Calculated properties

1. t-Hf0.5Zr0.5O2 (101) slab in vacuum (P42/nmc, 5 cation layers), indexed with a = 3.6 Å, b = 3.6 Å, c = 5.2 Å, alternating Hf/Zr layers, coverage of 3 H2O per 45 Å² surface cell on each side: one-shot HSE06 on r2SCAN+rVV10 orbitals and geometries (remark: not checked against measurements; it may have no barrier to the lower form; only metastable) energy with respect to the bulk monoclinic (P21/c) phase and isolated H2O at 0 K 127.5 meV per cation
2. substrate-free HfO2 film 5 cation layers thick, cut parallel to the (211) plane of the antipolar Pbca crystal, top and bottom surfaces each with 8 H2O added per 89 Å², Miller indices of the 10.0 × 5.2 × 5.0 Å cell: r2SCAN+rVV10 (remark: not checked against measurements) energy with respect to the bulk monoclinic (P21/c) phase and isolated H2O at 0 K -46.6 meV per cation, parent-crystal ΔE vs. bulk monoclinic (P21/c) 24.0 meV per cation
3. a free-standing (-111) film of 6 cation layers cut from monoclinic (P21/c) ZrO2, with 2 H2O taken up on each face per 44 Å² cell: LDA on r2SCAN+rVV10 geometries (remark: not checked against measurements) energy with respect to the bulk monoclinic (P21/c) phase and isolated H2O at 0 K 26.6 meV per cation